{"formula": "NiSi2 (nickel disilicide)", "sg": "Fm-3m", "xc": "GGA-PBEsol", "near-Fermi-level density of states (DOS, window half-width ≈ 0.2 eV) [states/eV per atom]": 0.295, "Fermi-surface average of v_F [10⁵ m/s]": 6.591}
{"formula": "Fr2AgBiBr2Cl4", "sg": "I4/mmm", "xc": "r2SCAN meta-GGA", "ΔH_f [eV per atom]": -1.51}
{"formula": "Cu2HgO3", "sg": "R-3m", "xc": "GGA-PBEsol", "softest optical mode frequency at q = 0 (negative if unstable) [cm^-1]": -58.46}
{"formula": "Hf3C2N", "sg": "I4/mmm", "xc": "GGA-PBEsol", "volume [Å^3/atom]": 11.9}
{"formula": "AgCuGa2Se4", "sg": "I-42m", "xc": "PET-OMAD-S (machine-learned potential)", "bulk modulus B_0 [GPa]": 62}
{"formula": "TaWMo4", "sg": "Cmmm", "case": "-2% (010) biaxial strain", "xc": "EAM (force field)", "remark": "without LO-TO splitting", "top zone-centre optical mode [cm^-1]": 279}
{"formula": "Ta4CN3", "sg": "Pmm2", "xc": "mBEEF", "near-Fermi-level density of states (DOS, window half-width ≈ 0.2 eV) [states/eV per atom]": 0.385}
{"formula": "HfTaSi2C4", "sg": "P3m1", "xc": "MACE-MPA-0 (machine-learned potential)", "bulk modulus B_0 [GPa]": 172}